We ran r2SCAN+rVV10 on AlMe2Cl adsorbed on TiN(111), with a full layer of O in the places of the next N (coverage 1.08 per nm², intact) (remark: partly dissociated, with a bond stretched by over 18%; an idealized termination; a bond of the surface opens) and found that its shortest interfacial Cl-Ti bond, adsorbate Cl to substrate Ti is 2.29 Å, its shortest interfacial Al-O bond, adsorbate Al to substrate O is 1.84 Å and its largest Δr(Al–Cl) upon adsorption is 0.545 Å.
We ran r2SCAN+rVV10 on SiCl₄ on the pristine TiO₂-terminated (001) surface of tetragonal SrTiO₃ (coverage 0.83 per nm², intact) (remark: the real surface's reconstruction is left out; at best metastable, as a reacted form is lower in r2SCAN+rVV10) and found that its shortest interfacial Cl-Ti bond, adsorbate Cl to substrate Ti is 2.42 Å, its shortest interfacial Si-O bond, adsorbate Si to substrate O is 1.62 Å and its largest Δr(Si–Cl) upon adsorption is 0.314 Å.
We ran r2SCAN+rVV10 on the TaCl₅/anatase TiO₂(101) adsorption system with a bare substrate (coverage 0.86 per nm², intact) and found that its shortest interfacial Cl-Ti bond, adsorbate Cl to substrate Ti is 2.62 Å, its shortest interfacial Ta-O bond, adsorbate Ta to substrate O is 1.99 Å and its largest Δr(Ta–Cl) upon adsorption is 0.209 Å.
We ran rev-vdW-DF2 on an atomic Cl adsorbate on the Si-terminated TiSi(210) slab (bulk lattice parameters b < c < a) and found that its nearest-neighbour Cl_ads–Ti_surf distance is 2.25 Å.